DFT results

Compound & System & Theory & Distance from the Te solute to the nearest Cu atom [angstrom] & Bader charge of solute Te [e] & Voronoi polyhedral volume of the Te solute atom [Å^3] \\
\hline
tellurium impurity at the CSL Σ5 (310)[001] symmetric tilt boundary in fcc copper & lowest-energy site, one solute atom per 0.81 nm² & r2SCAN & 2.69 & -0.09 & 15.5 \\